Calculated properties

CdCrRh2 intermetallic in P4/mmm by DFT-PBEsol → density of states within about 0.2 eV of the Fermi level 0.827 states/eV per atom, mean Fermi velocity 4.106 10⁵ m/s, shear modulus (Hill average) 95.38 GPa, Young's modulus (Hill average) 247.8 GPa, elastic constant C11 387.1 GPa, elastic constant C12 90.05 GPa
gallium tin bismuth arsenide Ga2Sn4BiAs in Aem2, +1.2% biaxial strain in the (001) plane by DFT (LDA) → density of states within about 0.4 eV of the Fermi level 0.170 states/eV per atom